* BAlAsSb [R3m, rhombohedral]: PBEsol cell length a 3.842 Å, cell length c 19.26 Å, mass density 4.745 g/cm^3, average nearest-neighbour interatomic distance 2.228 Å, mean nearest-neighbour (NN) separation for arsenic 2.086 Å
* PtAs₂(10-11) slab [P-3m1, trigonal], slab thickness = 15.7 Å: PBEsol density of states N(E) averaged over approximately EF ± 0.2 eV 0.475 states/eV per atom
* ordered Sb₂Se₁.₅Te₁.₅ [Pm, monoclinic], 2D slab, 2 ML: PBE+D3(BJ) energy of cleavage 0.55 J m-2
* Zr5Al2C3 [R-3m], Sn substituting for Al, 25% Sn: PBEsol cell length a 3.313 Å, cell length c 51.47 Å, mean dopant-site bond length (CN = 12) 3.201 Å, relative change in mean atomic volume 0.707 %
* HfSnGe₄Si₂O₁₆ [Cm, monoclinic]: LDA calculated bandgap 2.10 eV
* HfSSe [P-3m1, trigonal], 2D slab, 4 ML: PBE ionization potential 5.77 eV
* Al₃Sn [I4/mmm, tetragonal], Va_Al⁰ (site 1 of 2), supercell of 32 atoms: PBE+D3(BJ) density of states N(E) averaged over approximately EF ± 0.4 eV 0.476 states/eV per atom
* InAlB2P4 [R3m], neutral In vacancy, 32-atom cell: r2SCAN density of states N(E) averaged over approximately EF ± 0.4 eV 0.135 states/eV per atom
* ZrTiSe2Te2 [Pm], sheet, 1 layer: r2SCAN WF 5.05 eV
* CsCl-type IrAl(110) slab, slab thickness = 4.2 Å: PBEsol γ_surf 2.43 J m-2
* beta1-Ni₃Si, Va_Si⁰, 32-atom cell, Si-rich growth conditions: MACE-MPA-0 (machine-learned potential) ΔEf 3.12 eV
* ordered W₀.₂₅Mo₀.₇₅S₂ [Pmm2, orthorhombic], Va_Mo⁰ (site 3 of 3), supercell of 24 atoms: PBE+D3(BJ) mean outward NN displacement Δr around the defect -0.006 Å, displacement d_max of the most displaced host atom 0.050 Å